With rev-vdW-DF2, we obtain for the elementary step SiH(CH$_{3}$)$_{3}$* → Si(CH$_{3}$)$_{3}$* + H* on Si-covered Ru(0001) with 11.8 preadsorbed Si atoms per nm² (1.02 nm² surface supercell) (remark: this method missed its lab check on clean surfaces' barriers; the surface itself rearranges; the layer rearranges into a lower form than its reference; counts from the reactant's rearranged layer) a reaction barrier measured from the adsorbed reactant of 0.29 eV.
With rev-vdW-DF2, we obtain for the surface reaction BN(ads) → B(ads) + N(ads) on Mo(321) (remark: this method missed its lab check) a reaction barrier measured from the adsorbed reactant of 1.52 eV.
With optB88-vdW//rev-vdW-DF2, we obtain for HCl* → Cl* + H* on Cl-precovered Ir(111) (6.8 Cl atoms/nm²) (1.03 nm² surface supercell) (remark: the same calculation in rev-vdW-DF2 missed its lab check on clean surfaces' barriers; an adsorbed state may be short-lived) a reaction barrier measured from the adsorbed reactant of 0.09 eV.
With RPBE//rev-vdW-DF2, we obtain for the surface reaction MoO(NH$_{3}$)(OH)(ads) → MoO(H$_{2}$O)(NH$_{2}$)(ads) on Mo/N-terminated β-Mo$_{2}$N(001) (remark: only an estimate, as no saddle converged) a reaction barrier measured from the adsorbed reactant of 1.36 eV.
With rev-vdW-DF2, we obtain for scission of surface-bound CCCCC into surface-bound CCCC and a carbon adatom on Rh(211) (remark: this method missed its lab check) a reaction barrier measured from the adsorbed reactant of 1.12 eV.
With rev-vdW-DF2, we obtain for H loss from C$_{2}$H$_{6}$* to give C$_{2}$H$_{5}$* and H* on the Si-terminated (10$\bar{1}$1) facet of hexagonal-phase MoSi$_{2}$ (remark: this method missed its lab check) a reaction barrier measured from the adsorbed reactant of 1.40 eV and a TS energy vs. gas-phase reactant of 1.15 eV.
With RPBE//rev-vdW-DF2, we obtain for the reaction SiOCH(CH3)2* → CH3CH(CH3)O* + Si* on Si-terminated C54-TiSi2(111) a reaction barrier measured from the adsorbed reactant of 0.88 eV.